Simulation summary

TiNbWN3 in P-6, neutral O interstitial, 36-atom cell, from the pure elements
functional: DFT-r2SCAN
formation energy: 4.26 eV

IrCo(10-11) slab in P-3m1, 4.4 Å film
functional: DFT-HSE06
remark: doubtful
work function: 4.53 eV

Nb3Ir in Pm-3n, Na substituting for Nb, 1 in 24
functional: r2SCAN+SOC
remark: doubtful
substitution energy: 3.20 eV

Sc8As3Se4 in C2/m, Ga substitutional on As (Ga_{As}) (site 2 of 2), 1 in 6
functional: DFT-r2SCAN
density of electronic states g(E) within roughly 0.4 eV on either side of the Fermi level: 0.450 states/eV per atom

AgAl7 in P4/mmm
functional: r2SCAN+D3(BJ)+SOC
remark: doubtful
density of electronic states g(E) within roughly 0.4 eV on either side of the Fermi level: 0.336 states/eV per atom

Ti3Ir in Fm-3m, neutral interstitial B (B_{i}), 32-atom cell
functional: rev-vdW-DF2
density of electronic states g(E) within roughly 0.4 eV on either side of the Fermi level: 1.351 states/eV per atom

UIrGa5 in P4/mmm, Si substitutional on Ga (Si_{Ga}) (12-fold site), 1 in 20
functional: OFR2
remark: doubtful: it includes the strain energy of another functional's geometry
substitution energy: 0.04 eV

ordered Ge0.3125Si0.6875 in Cm, neutral Ge vacancy (V_{Ge}) (site 2 of 5), 32-atom cell
functional: AM05
computed HOMO-LUMO gap: 0.000 eV

HT-TiPtGe in Pnma, (010) surface, 5.8 Å film
functional: DFT-r2SCAN
work function: 4.55 eV

Ti7CuAl6 in P2/m, Mo substitutional on Ti (Mo_{Ti}) (site 2 of 4), 1 in 14
functional: DFT-HSE06
remark: doubtful: it includes the strain energy of another functional's geometry
substitution energy: 0.30 eV

Ti6Al7 in R-3m, Ga substitutional on Al (Ga_{Al}) (6-fold site), 1 in 28
functional: HSEsol
density of electronic states g(E) within roughly 0.4 eV on either side of the Fermi level: 0.381 states/eV per atom

orthorhombic WP2, Co substitutional on W (Co_{W}), 1 in 12
functional: SG4
density of electronic states g(E) within roughly 0.4 eV on either side of the Fermi level: 0.249 states/eV per atom